DFT results

According to r2SCAN+rVV10//rev-vdW-DF2, the reaction chd* → cyclo[CH2CHCHCHCHCH]* + H* on Ir(111) precovered with 1.9 (MeCp) per nm² (1.61 nm² cell, chd: 1,3-cyclohexadiene) (remark: the same calculation in rev-vdW-DF2 missed its lab check on clean surfaces' barriers) has an activation energy (Ea) relative to the adsorbed reactant state of 0.62 eV.
At the RPBE//rev-vdW-DF2 level, H transfer from adsorbed N2H4 to the surface, leaving adsorbed NH2NH, on Ru(0001) already bearing 1.9 MeCp ligands per square nanometer (A = 1.59 nm²) shows an activation energy (Ea) relative to the adsorbed reactant state of 0.90 eV and a reverse barrier referenced to the products adsorbed separately of 1.42 eV.
At the r2SCAN+rVV10//rev-vdW-DF2 level, SiCl4* → SiCl3* + Cl* on Si-terminated CoSi2(111) with 16.1 Si/nm² preadsorbed (A = 1.12 nm²) (remark: the same calculation in rev-vdW-DF2 missed its lab check on clean surfaces' barriers) shows an activation energy (Ea) relative to the adsorbed reactant state of 0.91 eV and a transition-state energy relative to the gas-phase reactant of 0.53 eV.
At the r2SCAN+rVV10//rev-vdW-DF2 level, the elementary step H2* → 2 H* on the Al/Ni-terminated (110) surface of NiAl bearing 8.5 preadsorbed CH3 per nm² (A = 0.94 nm²) (remark: the same calculation in rev-vdW-DF2 missed its lab check on clean surfaces' barriers; DFT didn't follow the whole path) shows an activation energy (Ea) relative to the adsorbed reactant state of 0.89 eV, a reverse barrier referenced to the products adsorbed separately of 1.40 eV and a transition-state energy relative to the gas-phase reactant of 0.84 eV.
At the RPBE//rev-vdW-DF2 level, the dissociation of adsorbed (CH3)3CNH2 into adsorbed (CH3)3CNH and H on Mo(110) with 1.7 preadsorbed ethylbenzene molecules per nm² (1.75 nm² cell, PhEt: ethylbenzene) (remark: the barrier may be too high, as the path starts above the reactants' lowest state; the layer rearranges into a higher form than its reference, and a lower one may exist; the search may have missed a lower arrangement of the layer) shows an activation energy (Ea) relative to the adsorbed reactant state of 1.21 eV.
According to RPBE//rev-vdW-DF2, dissociation of adsorbed Rh(cyclo[CCHCHCHCH]) into Rh* and cyclo[CCHCHCHCH]* on Rh(100) (remark: an adsorbate's ring lies on the surface, and has nearly left its metal; the saddle has no imaginary mode on a rigid slab) has an activation energy (Ea) relative to the adsorbed reactant state of 0.50 eV.
At the RPBE//rev-vdW-DF2 level, the reaction Al(CH3CH(CH2)CH3)2(EtCp)* → Al(CH3CH(CH2)CH3)(EtCp)* + CH3CH(CH2)CH3* on Al/Ru-terminated RuAl(110) (remark: an adsorbate's ring lies on the surface, and has nearly left its metal) shows an activation energy (Ea) relative to the adsorbed reactant state of 0.14 eV.
According to RPBE//rev-vdW-DF2, the elementary step Al(C2H5)3* → Al(C2H5)2* + C2H5* on Al3Sc(111) (Al/Sc termination) precovered with 5.2 I per nm² (A = 1.16 nm²) (remark: the saddle has no imaginary mode on a rigid slab; the reactant is unbound in this method, so this means little) has an activation energy (Ea) relative to the adsorbed reactant state of 0.66 eV.
At the optB88-vdW//rev-vdW-DF2 level, CH3Br* ⟶ CH3* + Br* on the Si-terminated ZrSi2(021) surface (c < a < b) (remark: the same calculation in rev-vdW-DF2 missed its lab check) shows an activation energy (Ea) relative to the adsorbed reactant state of 0.69 eV and a transition-state energy relative to the gas-phase reactant of 0.08 eV.
At the optB88-vdW//rev-vdW-DF2 level, the surface reaction Cu(CH3C(CH2)CH3)(ad) → Cu(ad) + CH3C(CH2)CH3(ad) on Al/Cu-terminated η2-CuAl (001) in the b < c < a axis convention (remark: the same calculation in rev-vdW-DF2 missed its lab check) shows an activation energy (Ea) relative to the adsorbed reactant state of 0.92 eV.
According to r2SCAN+rVV10//rev-vdW-DF2, the reaction Ti(N(CH3)2)3(Cp)* → Ti(CH3NCH2)(N(CH3)2)2(Cp)* + H* on Si-terminated C54-TiSi2(111) precovered with 3.3 N(CH3)2 per nm² (1.82 nm² cell) (remark: the same calculation in rev-vdW-DF2 missed its lab check on clean surfaces' barriers; the surface itself rearranges) has an activation energy (Ea) relative to the adsorbed reactant state of 1.57 eV and a transition-state energy relative to the gas-phase reactant of 0.81 eV.
At the r2SCAN+rVV10//rev-vdW-DF2 level, SiH3N(CH3)2* → SiH2N(CH3)2* + H* on Br-precovered, Si-terminated tetragonal WSi2(112) (6.4 Br/nm²) (A = 1.24 nm²) (remark: the same calculation in rev-vdW-DF2 missed its lab check on clean surfaces' barriers; the surface itself rearranges; the layer has a lower arrangement that the search missed; the layer rearranges into a higher form than its reference, and a lower one may exist; DFT didn't follow the whole path) shows an activation energy (Ea) relative to the adsorbed reactant state of 0.93 eV.
At the RPBE//rev-vdW-DF2 level, the step SiH4* → SiH3* + H* on EtCp-precovered NiSi(111) (Ni/Si termination, 1.9 EtCp nm⁻²) (A = 1.54 nm²) (remark: an adsorbed state may be short-lived; the saddle has no imaginary mode on a rigid slab; the reactant is unbound in this method, so this means little) shows an activation energy (Ea) relative to the adsorbed reactant state of 0.38 eV.
According to r2SCAN+rVV10//rev-vdW-DF2, the Hf(NH)F3* fragmentation step giving HfF3* + NH* on a HfN(100) slab with an Hf/N mixed termination (remark: the same calculation in rev-vdW-DF2 missed its lab check) has an activation energy (Ea) relative to the adsorbed reactant state of 2.47 eV.
At the rev-vdW-DF2 level, Co(CH2CHCH2)(CO)3* → Co(CH2CHCH)(CO)3* + H* on Co/Si-terminated CoSi(100) with 3.8 preadsorbed CO per nm² (A = 1.56 nm²) (remark: this method missed its lab check on clean surfaces' barriers) shows an activation energy (Ea) relative to the adsorbed reactant state of 1.11 eV, a reverse barrier referenced to the products adsorbed separately of 1.25 eV and a transition-state energy relative to the gas-phase reactant of -1.09 eV.
According to RPBE//rev-vdW-DF2, the reaction Al(C2H5)F* → Al(C2H5)* + F* on Al-terminated Ni2Al3(10-11) has an activation energy (Ea) relative to the adsorbed reactant state of 0.11 eV.
According to optB88-vdW//rev-vdW-DF2, CH3CH2I* dissociation to CH3CHI* + H* at the (0001) surface of cobalt (remark: the same calculation in rev-vdW-DF2 missed its lab check; the path may rise further; only an estimate, as no saddle converged; a reactant or product has no intact minimum; further bonds break past the saddle) has an activation energy (Ea) relative to the adsorbed reactant state of 0.02 eV and a transition-state energy relative to the gas-phase reactant of -1.05 eV.
At the rev-vdW-DF2 level, the reaction SiH3N(CH3)2* → N(CH3)2* + SiH3* on Si-terminated tetragonal MoSi2(112) precovered with 5.6 I per nm² (1.24 nm² cell) (remark: this method missed its lab check on clean surfaces' barriers; the surface itself rearranges; the layer rearranges into a higher form than its reference, and a lower one may exist; the search may have missed a lower arrangement of the layer) shows an activation energy (Ea) relative to the adsorbed reactant state of 1.29 eV, a transition-state energy relative to the gas-phase reactant of 0.90 eV and a TS energy shift, covered minus clean surface, gas-referenced of 1.74 eV.
According to rev-vdW-DF2, ring scission of cyclo[CCHCHCHCH]* giving the open chain CHCHCHCHC* on Si-terminated Mo5Si3(110) (remark: this method missed its lab check) has an activation energy (Ea) relative to the adsorbed reactant state of 1.00 eV.
At the RPBE//rev-vdW-DF2 level, the SiH3Cl* → SiH3* + Cl* elementary reaction on Si-terminated NiSi2 ((111) facet) with an Cl precoverage of 9.5 per nm² (A = 1.15 nm²) (remark: the surface itself rearranges; the layer rearranges into a higher form than its reference, and a lower one may exist; the reactant is unbound in this method, so this means little) shows an activation energy (Ea) relative to the adsorbed reactant state of 4.20 eV.
According to rev-vdW-DF2, the reaction PtO(MeCp)* → Pt(MeCp)* + O* on Pt(111) (remark: this method missed its lab check; an adsorbate's ring lies on the surface, and has nearly left its metal) has an activation energy (Ea) relative to the adsorbed reactant state of 0.27 eV.
According to optB88-vdW//rev-vdW-DF2, Ni(CH2CHCH2)2* → Ni(CH2CHCH2)(CH2CHCH)* + H* on the Ni-terminated (100) surface of δ-Ni2Si (b < a < c setting) with 6.7 CH3/nm² preadsorbed (A = 1.05 nm²) (remark: the same calculation in rev-vdW-DF2 missed its lab check on clean surfaces' barriers; the surface itself rearranges; the layer rearranges into a higher form than its reference, and a lower one may exist; getting through the layer probably has a higher barrier) has an activation energy (Ea) relative to the adsorbed reactant state of 0.86 eV and a transition-state energy relative to the gas-phase reactant of 0.20 eV.
At the RPBE//rev-vdW-DF2 level, the reaction SiHCl3* → SiCl3* + H* on Si-terminated Mo3Si(110) precovered with 11.8 N per nm² (1.35 nm² cell) (remark: the surface itself rearranges; the layer rearranges into a lower form than its reference; the layer has a lower arrangement that the search missed; counts from the reactant's rearranged layer; may include a further rebuilding of the surface; the reactant is unbound in this method, so this means little) shows an activation energy (Ea) relative to the adsorbed reactant state of 0.57 eV.
At the optB88-vdW//rev-vdW-DF2 level, the reaction Cu(hfac)(vtms)* → Cu(CF3C(O)CC(CF3)O)(vtms)* + H* on Al-terminated θ-CuAl2(001) precovered with 13.7 H per nm² (1.83 nm² cell, hfac: hexafluoroacetylacetonate, vtms: vinyltrimethylsilane, SiC5H12) (remark: the same calculation in rev-vdW-DF2 missed its lab check on clean surfaces' barriers; the surface itself rearranges; the layer rearranges into a higher form than its reference, and a lower one may exist; it may split as it lands; the barrier may be far too high, as the path may not begin at the reactant's lowest pose; may include a further rebuilding of the surface) shows an activation energy (Ea) relative to the adsorbed reactant state of 3.17 eV.